First-principles data

TaCl5 (space group C2/m) was studied in r2SCAN+rVV10, where its computed minimum direct band gap equals 3.06 eV and its computed band-gap energy (incl. SOC) equals 2.98 eV.
Within HSE06 hybrid DFT, cubic BaNiO6SrW (space group F-43m) is found to have a computed minimum direct band gap of 4.60 eV and a computed band-gap energy (incl. SOC) of 4.47 eV.
CsSrBi (space group P4/nmm) was studied in HSE06 hybrid DFT, where its computed minimum direct band gap equals 1.46 eV, its computed band-gap energy (incl. SOC) equals 1.01 eV and its computed lowest direct energy gap with spin–orbit effects equals 1.01 eV.
Within HSE06 hybrid DFT, monoclinic C3HClS3 (space group P21/c) is found to have a computed minimum direct band gap of 3.02 eV and a computed band-gap energy (incl. SOC) of 3.02 eV.
tetragonal AgBr2Cs (space group P4/nmm) was studied in HSE06 hybrid DFT, where its computed minimum direct band gap equals 3.63 eV and its computed band-gap energy (incl. SOC) equals 3.13 eV.
Within r2SCAN+rVV10, monoclinic HgRb2STe (space group P21/m) is found to have a computed minimum direct band gap of 1.22 eV and a computed band-gap energy (incl. SOC) of 1.20 eV.
Within r2SCAN meta-GGA, Tl3YAs2O6 (space group P-3m1) is found to have a computed minimum direct band gap of 2.97 eV and a computed band-gap energy (incl. SOC) of 2.63 eV.
tetragonal LaMnO6SrW (space group I-4) was studied in r2SCAN+U, where its computed minimum direct band gap equals 1.46 eV and its computed band-gap energy (incl. SOC) equals 1.45 eV.